DFT results

| Formula | Symmetry | Case | observed | Theory | Remark | Result |
|---|---|---|---|---|---|---|
| rhombohedral NaFe4Sb12 | R3 | - | NaFe4Sb12 (filled skutterudite, Im-3): ordered moment = 0.6 μB (powder, for Fe, 2 K, neutron diffraction) | r2SCAN meta-GGA | - | highest magnetic moment on any atom 2.78 μB; magnetization 0.00 T; magnitude of the spin polarization at the Fermi level 0.00 %; ferromagnetic stabilization energy relative to the lowest competing magnetic order -31 meV per magnetic atom |
| tetragonal MnRu3Si6 | P-4c2 | - | - | r2SCAN meta-GGA | - | calculated density 6.46 g/cc; formation energy ΔEcp relative to the most competing phases 105 meV per atom; energy of cohesion 5.46 eV atom⁻¹ |
| tetragonal ScRu3Ge | P4/nmm | - | - | r2SCAN meta-GGA | - | atomic volume 15.7 Å³ per atom |
| Mn3AlAs3 | P63mc | - | - | r2SCAN+rVV10 | - | atomic volume 19.9 Å³ per atom |
| NbVMnH | C2/m | - | - | DFT (PBEsol) | the magnetic order is undecided | highest magnetic moment on any atom 1.41 μB; magnetization 0.00 T; magnitude of the spin polarization at the Fermi level 0.00 %; ferromagnetic stabilization energy relative to the lowest competing magnetic order -2 meV per magnetic atom |
| CoFeSe3 | Pmn21 | - | - | r2SCAN+rVV10 | - | calculated density 5.12 g/cc; formation energy ΔEcp relative to the most competing phases 169 meV per atom; energy of cohesion 3.81 eV atom⁻¹; N(EF) 0.30 per eV per atom |
| monoclinic Y4MoFe7Si8 | C2 | - | - | r2SCAN meta-GGA | - | bulk modulus B 128 GPa |
| monoclinic Hf3N | P2/m | - | - | r2SCAN meta-GGA | - | magnetic moment per atom 0.00 μB per atom |
| Co3Pd5 | Cmmm | double counting: fixed, kelvin: 600 | - | PBEsol+DMFT at 600 K with a fixed double counting, paramagnetic | - | energy gap from paramagnetic DMFT 0.0 eV; DMFT long-time local moment along one axis in the paramagnetic state, maximum over sites 1.90 μB; largest instantaneous local magnetic moment along one axis from DMFT 2.00 μB |
| rhombohedral Ca4O3 | R-3m | - | - | r2SCAN meta-GGA | - | calculated density 2.94 g/cc; formation energy ΔEcp relative to the most competing phases 88 meV per atom; energy of cohesion 5.08 eV atom⁻¹; N(EF) 0.18 per eV per atom |
| monoclinic BiPd2ZrS6 | Pm | - | - | r2SCAN+rVV10 | - | E_f -0.80 eV atom⁻¹ |
| trigonal BiNi3O6 | P-31c | - | - | r2SCAN+U+rVV10 | - | magnetic moment per atom 0.00 μB per atom |
| orthorhombic Mn3TiN3 | Cmc21 | - | - | r2SCAN meta-GGA | - | atomic volume 10.8 Å³ per atom |
| monoclinic MgV2Se4 | Cm | - | - | r2SCAN+rVV10 | - | magnetic moment per atom 0.57 μB per atom |
| PtSiO4 | I41/a | - | - | r2SCAN meta-GGA | - | calculated density 8.58 g/cc; formation energy ΔEcp relative to the most competing phases 102 meV per atom; energy of cohesion 5.34 eV atom⁻¹ |
| hexagonal-diamond germanium(21-30) | - | - | Ge (Fd-3m): surface energy = 1.06 J/m² ({111} implied) | r2SCAN meta-GGA | - | E_surf 1.03 J/m² |